compound & symmetry & case & functional & remark & result \\
\hline
gaseous SbHMe & - & name: hydrido(methyl)antimony & ωB97X-D3(BJ) & - & Hirshfeld charge q(Sb) 0.16 e; Hirshfeld net atomic charge of the lone H substituent at the central Sb -0.07 e; net Hirshfeld charge on the Me ligand -0.09 e; Hirshfeld spin on Sb 0.92; Hirshfeld spin population on the terminal H atom bonded to the central Sb 0.02; net Hirshfeld spin population (α − β) on Me 0.06 \\
substitutional N on the O site in amorphous In-Ga-O (In:Ga = 2:1) & - & charge -1, as a nitride ion, with N bonded to Ga at 1.86 Å, Ga at 1.90 Å, In at 2.19 Å, In at 2.37 Å & DFT (r2SCAN) & a learned potential made the glass & ω$_{max}$ of the defect (harmonic, host fixed) 779 cm^-1; Bader charge q$_{Bader}$ of that N -1.57 e \\
the gas-phase abstraction Cu(iPr-amd) + CH3 → Cu(CH3CH(CH3)NC(CH2)NCH(CH3)CH3) + CH4 & - & iPr-amd: N,N'-diisopropylacetamidinate & r2SCAN-D4//ωB97X-D3(BJ) & the same calculation in ωB97M-V missed its lab check on activation energies & ΔH‡(298 K) relative to separated reactants on the doublet surface 23.8 kJ/mol \\
zinc-blende InSb & F-43m & Y on In's site & r2SCAN+rVV10 with HSE06 band edges & this method missed its lab check & only stable charge state q 0.00 e \\